a free-standing rutile (P42/mnm) TiO$_{2}$(110) slab with 6 cation layers (2×1 surface cell, unpassivated surfaces, 1 Mg_Ti and 1 V_O per 38 Å² supercell, dopants in the central layers of the slab) was studied in PBEsol on r2SCAN+rVV10 geometries (remark: not checked against measurements), where its solution energy (taking up rock-salt MgO and giving off rutile TiO2) equals 1.407 eV per Mg and its magnitude of the doping-induced change in the vacuum-level step equals 0.33 eV.